First-principles data

With DFT-PBE, we obtain for the (110) face of GeNi2Si (#25) (9.1 Å thick film) a workfunction of 4.65 eV.

Calculations on Mg2CdC3N6 (C2/m) with DFT (LDA) yield a hole effective mass m_h* harmonically averaged over directions of 0.988 m_e.

With vdW-DF-cx, we obtain for the (100) face of Cr2Tl (#139) (4.5 Å thick film) (remark: doubtful) a density of states within about 0.2 eV of the Fermi energy of 0.939 states/eV per atom.

Calculations on a neutral Mg vacancy (3-fold site) in AsBiLi2Mg2 (#25) (36-atom host supercell) with DFT-PBEsol yield a density of states within about 0.4 eV of the Fermi energy of 0.179 states/eV per atom.

With MACE-MPA-0 (machine-learned potential), we obtain for a neutral B interstitial in Na3BN2 (P21/c) (24-atom cell, from the pure elements) a defect formation energy of 1.87 eV.

With PET-OMat-S (machine-learned potential), we obtain for the (11-20) face of CuGeLa (#194) (6.4 Å thick film) a γ_surf of 1.22 J/m^2.

Calculations on AsInSr (#156) with DFT-PBEsol (remark: doubtful) yield an average high-frequency dielectric constant of 14.99.

With PET-OMat-S (machine-learned potential), we obtain for titanium nickelide (TiNi) (#123) (remark: doubtful: the cell and its end members may not have kept one structure) a ΔH_mix from the Fm-3m end members Ti and Ni of -380.5 meV per atom.

With SevenNet-0 (machine-learned potential), we obtain for the (110) face of CrN2Ti (#123) (8.3 Å thick film) a γ_surf of 0.81 J/m^2.

Calculations on P substituting for Si (next to 1 Ge and 3 Si) in Si2CGe (R3m) (1 in 14) with DFT-PBEsol yield a density of states within about 0.4 eV of the Fermi energy of 0.178 states/eV per atom.

With PW91, we obtain for N substituting for O in NiCO3 (R-3c) (16.7% N) (remark: not the ground state) a total magnetic moment per cell of 3 μ_B and a largest single-site spin moment (m_max) of 1.315 μ_B.

With DFT-PBE, we obtain for HfNb2O8Ti (#8) a cell volume per atom of 12.8 Å3/atom.

With PW91, we obtain for Cd substituting for Al in AlGaSb2 (#8) (1-in-8 doping, with -1.5% equibiaxial strain parallel to (11-20)) a calculated energy gap between occupied and unoccupied states of 0.000 eV.

With DFT-PBEsol, we obtain for the (010) face of GaInS2Te (#44) (11.2 Å thick film) (remark: doubtful: the cell's symmetry or starting geometry may have kept it from a lower structure) a γ_surf of 0.61 J/m^2.

With DFT-PBE, we obtain for the (11-20) face of KSe2Ti (#160) (3.7 Å thick film) an electron affinity (EA) of 3.17 eV.

Calculations on As substituting for O (site 3 of 3) in MgO3Pb2 (#99) (doped with 8.33% arsenic) with rev-vdW-DF2 yield a c lattice constant of 14.20 Å, an average bond length at the dopant site (2 nearest neighbors) of 2.601 Å and a ΔV_atom/V_atom of 5.564 %.